amorphous-phase InGaZnO₄, In atom (bonded to 6 O; 3.20 Å from the defect) at interstitial H (charge -1; as H on metal; nearest metals Ga at 1.6 Å, In at 2.5 Å, In at 2.8 Å, In at 3.1 Å and Ga at 3.2 Å) by HSE06 on r2SCAN geometries (remark: such values missed their lab check, which had only other elements; a learned potential made the glass; usually not the lowest form at this charge) → C_Q (e²qQ/h) of ¹¹⁵In -144 MHz